First-principles data

compound & symmetry & system & functional & remark & ΔH_f [eV atom⁻¹] & expt. \\
\hline
HfZrW₂O₁₀ & P1 & - & DFT (LDA) & - & -3.0 & - \\
TiNb₂MoSi₈ & C222 & - & DFT (PBEsol) & - & -0.6 & - \\
NbMn & Cmmm & - & DFT (LDA) & doubtful: it includes the strain energy of another functional's geometry & 0.1 & - \\
CsRbSnBr₄Cl₂ & I4̄m2 & - & TPSS & doubtful: it includes the strain energy of another functional's geometry & -1.4 & - \\
MgSn₅O₆ & Pmm2 & two-dimensional (2D) nanosheet, 1 ML & r²SCAN+rVV10 & doubtful: it includes the strain energy of another functional's geometry & -1.5 & - \\
Cd₄S₂TeSe & I4̄2m & - & DFT (LDA) & - & -0.5 & - \\
ilmenite LiNbO₃ & - & - & PW91 & - & -2.6 & LiNbO3 (R3c): formation enthalpy -1338 kJ/mol \\
CuScW₂O₈ & C2/c & - & DFT (r2SCAN) & doubtful: it includes the strain energy of another functional's geometry & -2.4 & - \\
Mg₆SiGe₂ & Immm & - & PET-OMat-S (machine-learned potential) & - & -0.2 & - \\
CaNi2Si2 & I4/mmm & - & PET-OMat-S (machine-learned potential) & - & -0.6 & - \\
SnSi₂O₆ & C222 & - & DFT (PBE) & doubtful: it includes the strain energy of another functional's geometry & -2.3 & - \\
Sc₃Al₂N₅ & Immm & - & r²SCAN+rVV10 & doubtful: it includes the strain energy of another functional's geometry & -1.8 & - \\
ScLuO₃ & C2/m & - & LAK & doubtful: it includes the strain energy of another functional's geometry & -3.9 & - \\
Ta₂NbN₃ & P6̄2m & - & DFT (PBE) & doubtful: it includes the strain energy of another functional's geometry & -1.3 & - \\
MnP-type PdGe & Pnma & - & DFT (PBE) & doubtful: it includes the strain energy of another functional's geometry & -0.4 & - \\
Y₅In₃O₁₂ & P1 & - & DFT (r2SCAN) & - & -3.1 & - \\